the gas-phase abstraction Rh(EtCp)(CO)2 + O → Rh(cyclo[C(CHCH3)CHCHCHCH])(CO)2 + OH | ωB97M-V//ωB97X-D3(BJ) (remark: this method missed its lab check on activation energies) | activation enthalpy at 298 K (from separated reactants, triplet path) -37.9 kJ/mol